First-principles data

tetragonal Sc2AuZn (space group P4/mmm) / r2SCAN, from the Fermi surface / mean plasma frequency: 3.71 eV
PbZrS3 (space group Pnma) / r2SCAN+rVV10 / calculated band gap: 1.1 eV